{"formula": "BiSiSe3", "sg": "No. 148", "case": "point defect Cl(Se)", "xc": "r2SCAN+rVV10 with HSE06 band edges", "transition level above valence band (+1/-1) [eV]": 0.74, "transition level below conduction band (+1/-1) [eV]": 0.56}
{"formula": "ZrP2O7", "sg": "Pnnm", "case": "N on O's site, site 2c at 0 0.5 0", "xc": "DFT-HSE06", "remark": "The perfect crystal gains by a distortion that a defect or a carrier set off in another calculation, so it is probably unstable at 0 K, and these numbers are for the undistorted form", "transition level above valence band (+1/0) [eV]": 0.93, "transition level below conduction band (+1/0) [eV]": 5.14, "transition level above valence band (0/-1) [eV]": 2.12, "transition level below conduction band (0/-1) [eV]": 3.95}